First-principles data

Crystal & Case & Theory & Remark & Result \\
\hline
amorphous Si$_{2}$N$_{2}$O surface with 1.7 NH$_{2}$/nm², 3.4 OH/nm² and 3.4 NH/nm² & etch step (*N)(*O)2SiF + HF(g) → (*O)2SiF2 + *NH (HF breaking the Si-N back bond), at the Si that starts bonded to F at 1.59, O at 1.62, O at 1.62 and N at 1.70 Å, whose 1.70 Å bond breaks, 1.18 nm² cell & r2SCAN+rVV10 & one patch of a glass that a learned potential made; one site of one small amorphous model; the surface is metastable, as it has a lower form & E$_{HOMO}$ − E$_{vac}$ of the slab before reaction -6.01 eV; slab LUMO energy vs. vacuum before the reaction step -1.52 eV \\
the gas-phase ligand exchange Nb(CH3)3Cl2 + Zn(C2H5)2 → Nb(C2H5)(CH3)3Cl + Zn(C2H5)Cl & - & CCSD(T)//ωB97X-D3(BJ) & not checked against measurements & ΔH of reaction at 298 K 14.5 kJ/mol \\
Sn-O bond breaking by H$_{3}$PO$_{4}$(aq) in SnO$_{2}$ modeled as a Sn(OH)$_{3}$-OSn(OH)$_{3}$ cluster & 3 further explicit waters, etchant at 1 mol/L, a path on which the metal first binds the new group & r2SCAN-D4/SMD//B3LYP-D4 & this method missed its lab check; the change with temperature is unreliable; the metal has fewer neighbors than in many solids, so may react far more easily than its film; the metal may hold too few waters; ωB97M-V's barriers on metals are below measured ones; forms with a further bridge, which can be much lower, were left out & log₁₀(k$_{TST}$/s⁻¹) per bond (80 °C, [etchant] = 1 M) 5.8; log₁₀(k$_{TST}$/s⁻¹) per bond (160 °C, [etchant] = 1 M) 7.2 \\
β-Si$_{3}$N$_{4}$(0001) surface with 6.0 OH groups and 6.0 NH groups per nm² & etch step (*N)Si(OH)3 + H2O(g) → *NH + Si(OH)4(g) (H2O breaking the last Si-N back bond, with a neighbouring group of the surface as the proton's relay; once the site has reacted with 2 H2O), 1.50 nm² cell & rev-vdW-DF2//r2SCAN+rVV10 & not checked against measurements; a better way to the gas may need less; the reference surface relaxed to a lower form; the surface is metastable, as it has a lower form & energy required to desorb the volatile reaction product 0.98 eV \\